SiO₂-covered Si(001) (model #3), Si atom (bonded to 1 H at 1.47 Å, 2 O at 1.62 to 1.76 Å and 1 Si at 2.31 Å; bonded to the added H; 0.2 Å into the Si from the interface) at interstitial H (charge +1; 0.5 Å into the amorphous SiO2 from the interface) in a stack by HSE06 ΔSCF (remark: atoms' shifts narrowly missed their lab check; one small model of the interface; includes a wider rearrangement of the stack; the frozen core made Si's shifts 12% too large in test molecules) -> Si 2p BE shift vs. the same atom without the defect 0.65 eV